According to r²SCAN+rVV10, an isolated slab with 6 metal-atom layers built from bulk antipolar Pbca Hf₀.₅Zr₀.₅O₂ in the (001) orientation (indexed on a 10.0 × 5.2 × 5.1 Å cell, Hf and Zr in alternate planes, bare, doped with 1 Ti for Hf per 53 Å² cell, dopants in the second cation layer) (remark: not checked against measurements; includes a lasting rearrangement of the host) has a mean change on doping in the bond vectors of cation layer 1, counted from the face near the dopants of 0.37 angstrom, a mean change on doping in the bond vectors of cation layer 2, counted from the face near the dopants of 0.34 angstrom, a mean change on doping in the bond vectors of cation layer 3, counted from the face near the dopants of 0.17 angstrom, a mean change on doping in the bond vectors of cation layer 4, counted from the face near the dopants of 0.03 angstrom, a mean change on doping in the bond vectors of cation layer 5, counted from the face near the dopants of 0.01 angstrom and a mean change on doping in the bond vectors of cation layer 6, counted from the face near the dopants of 0.01 angstrom.
At the r²SCAN+rVV10 level, a free-standing Hf₀.₅Zr₀.₅O₂ slab (parent phase: monoclinic P21/c, orientation: (001), cation layers: 6) (Hf and Zr in alternate planes, 2×1 cell, bare, doped with 1 N for O and 1 F for O per 53 Å² cell, dopants in the second cation layer at the face with the lower vacuum level before doping) (remark: not checked against measurements) shows a mean Δ bond vector, doped vs undoped, cation layer 1 from the face with the higher undoped vacuum level of 0.00 angstrom, a mean Δ bond vector, doped vs undoped, cation layer 2 from the face with the higher undoped vacuum level of 0.00 angstrom, a mean Δ bond vector, doped vs undoped, cation layer 3 from the face with the higher undoped vacuum level of 0.01 angstrom, a mean Δ bond vector, doped vs undoped, cation layer 4 from the face with the higher undoped vacuum level of 0.04 angstrom, a mean Δ bond vector, doped vs undoped, cation layer 5 from the face with the higher undoped vacuum level of 0.13 angstrom and a mean Δ bond vector, doped vs undoped, cation layer 6 from the face with the higher undoped vacuum level of 0.08 angstrom.
At the r²SCAN+rVV10 level, a free-standing (101) film of 6 cation layers cut from tetragonal (P42/nmc) HfO2 (indexed on a 3.6 × 3.6 × 5.2 Å cell, with 2 H2O taken up on each face, doped with 1 La for Hf and 1 interstitial H per 45 Å² cell, dopants in the outermost cation layer at the face with the lower vacuum level before doping) (remark: not checked against measurements; includes the doped film's leaving its phase; sensitive to the arrangement of H) shows a mean Δ bond vector, doped vs undoped, cation layer 1 from the face with the higher undoped vacuum level of 0.08 angstrom, a mean Δ bond vector, doped vs undoped, cation layer 2 from the face with the higher undoped vacuum level of 0.19 angstrom, a mean Δ bond vector, doped vs undoped, cation layer 3 from the face with the higher undoped vacuum level of 0.36 angstrom, a mean Δ bond vector, doped vs undoped, cation layer 4 from the face with the higher undoped vacuum level of 0.49 angstrom, a mean Δ bond vector, doped vs undoped, cation layer 5 from the face with the higher undoped vacuum level of 0.52 angstrom and a mean Δ bond vector, doped vs undoped, cation layer 6 from the face with the higher undoped vacuum level of 0.53 angstrom.
According to r²SCAN+rVV10, a free-standing (100) slab of polar orthorhombic (Pca21) ZrO₂ with 6 cation layers (1 Ca_Zr (top cation layer) + 1 V_O per 1×2 cell, cell area 51 Å², clean slab, polar axis ∥ [001]) (remark: not checked against measurements; the doped film is only metastable) has a mean change on doping in the bond vectors of cation layer 1, counted from the face near the dopants of 0.73 angstrom, a mean change on doping in the bond vectors of cation layer 2, counted from the face near the dopants of 0.46 angstrom, a mean change on doping in the bond vectors of cation layer 3, counted from the face near the dopants of 0.21 angstrom, a mean change on doping in the bond vectors of cation layer 4, counted from the face near the dopants of 0.09 angstrom, a mean change on doping in the bond vectors of cation layer 5, counted from the face near the dopants of 0.06 angstrom and a mean change on doping in the bond vectors of cation layer 6, counted from the face near the dopants of 0.04 angstrom.
At the r²SCAN+rVV10 level, a free-standing HfO₂ slab (parent phase: monoclinic P21/c, orientation: (1̄11), cation layers: 6) (no surface passivation, In incorporated mid-film on Hf sites, 2 per 44 Å² cell along with 1 oxygen vacancy) (remark: not checked against measurements) shows a mean doping-induced bond-vector change in cation layer 1 from the surface, averaged over both faces of 0.03 angstrom, a mean doping-induced bond-vector change in cation layer 2 from the surface, averaged over both faces of 0.04 angstrom and a mean doping-induced bond-vector change in cation layer 3 from the surface, averaged over both faces of 0.24 angstrom.
According to r²SCAN+rVV10, a free-standing (100) film of 6 cation layers cut from β (C2/m) Ga2O3 (indexed on a 12.2 × 3.0 × 5.8 Å cell, 2×1 cell, bare, doped with 1 Si for Ga and 1 N for O per 35 Å² cell, dopants in the middle layers) (remark: not checked against measurements) has a mean doping-induced bond-vector change in cation layer 1 from the surface, averaged over both faces of 0.01 angstrom, a mean doping-induced bond-vector change in cation layer 2 from the surface, averaged over both faces of 0.03 angstrom and a mean doping-induced bond-vector change in cation layer 3 from the surface, averaged over both faces of 0.09 angstrom.
At the r²SCAN+rVV10 level, a free-standing (001) slab of polar orthorhombic (Pca21) HfO₂ with 6 cation layers (polar axis c, 1×2 cell, 2 OH⁻ on the positive face and 2 H⁺ on the negative face, doped with 1 Al for Hf plus 1 interstitial H per 52 Å² cell, dopants in the outermost cation layer at the negative face) (remark: not checked against measurements) shows a mean change on doping in the bond vectors of cation layer 1, counted from the polarization's positive face of 0.00 angstrom, a mean change on doping in the bond vectors of cation layer 2, counted from the polarization's positive face of 0.01 angstrom, a mean change on doping in the bond vectors of cation layer 3, counted from the polarization's positive face of 0.02 angstrom, a mean change on doping in the bond vectors of cation layer 4, counted from the polarization's positive face of 0.05 angstrom, a mean change on doping in the bond vectors of cation layer 5, counted from the polarization's positive face of 0.17 angstrom and a mean change on doping in the bond vectors of cation layer 6, counted from the polarization's positive face of 0.38 angstrom.
According to r²SCAN+rVV10, a t-HfO₂ (101) slab in vacuum (P42/nmc, 6 cation layers) (Y in the cation layer nearest the surface, 2 Y-for-Hf substitution and 1 missing O per 45 Å² cell, nothing adsorbed, axes of the 3.6 × 3.6 × 5.2 Å cell) (remark: not checked against measurements; the doped film is only metastable) has a mean change on doping in the bond vectors of cation layer 1, counted from the face near the dopants of 0.40 angstrom, a mean change on doping in the bond vectors of cation layer 2, counted from the face near the dopants of 0.43 angstrom, a mean change on doping in the bond vectors of cation layer 3, counted from the face near the dopants of 0.11 angstrom, a mean change on doping in the bond vectors of cation layer 4, counted from the face near the dopants of 0.04 angstrom, a mean change on doping in the bond vectors of cation layer 5, counted from the face near the dopants of 0.01 angstrom and a mean change on doping in the bond vectors of cation layer 6, counted from the face near the dopants of 0.01 angstrom.